DFT-r2SCAN predicts that orthorhombic Ga2 La1 Pt1 in Cmcm, no. 63 has a bulk modulus of 89 GPa. DFT-r2SCAN predicts that ScFePd6 in P4/mmm has a net magnetic moment of 0.55 μB per atom. DFT-HSE06 gives triclinic Bi17 Mo1 O36 Y6 in P1, no. 1 a calculated band gap of 1.50 eV. r²SCAN+rVV10 gives the monoclinic Bi2 Pd3 S2 (001) surface in C2/m, no. 12 a work function of 4.65 eV. DFT-r2SCAN predicts that orthorhombic Ca3 Ge4 Ni4 in Immm, no. 71 has a calculated band gap of 0.00 eV. DFT-HSE06 gives rhombohedral O6 Sn1 Sr4 in R$\bar{3}$c, no. 167 a calculated least direct gap of 4.72 eV. r²SCAN+rVV10 gives Rb3NbSe4 in Pnma a formation energy of -1.34 eV per atom. DFT-r2SCAN gives the trigonal Ga2 O1 Ti6 (20$\bar{2}$1) surface in P$\bar{3}$m1, no. 164 a work function of 3.97 eV. r²SCAN+U predicts that rhombohedral Cr8 F48 Mo7 Sn1 in R$\bar{3}$, no. 148 has a formation energy of -2.90 eV per atom. r²SCAN+rVV10 gives elpasolite Cs$_2$AgSbCl$_6$ a net magnetic moment of 0.00 μB per atom. vdW-DF3-opt2 predicts that the monoclinic B1 C1 Nd2 (40$\bar{1}$) surface in C2/m, no. 12 has a surface energy of 1.16 J/m². DFT-r2SCAN predicts that orthorhombic Ge2 Ir1 Ni1 in Pmn2$_1$, no. 31 has a bulk modulus of 170 GPa. r²SCANh predicts that monoclinic Cd8 Cu16 Ge1 S8 Se24 Si7 in Cm, no. 8 has a volume of 21.6 Å³ per atom. DFT-r2SCAN predicts that cubic Gd3 O1 Sc1 in Pm$\bar{3}$m, no. 221 has a shear modulus of 35 GPa and a Young's modulus of 88 GPa. DFT-r2SCAN predicts that orthorhombic Al1 Fe2 Y1 in Pmma, no. 51 has a formation energy of -0.24 eV per atom. the study of doping limits (r²SCAN+rVV10, against HSE06's band edges) predicts that orthorhombic Bi1 In1 S2 Se1 in Pnma, no. 62 has a n-type doping limit below the conduction-band bottom of -0.10 eV.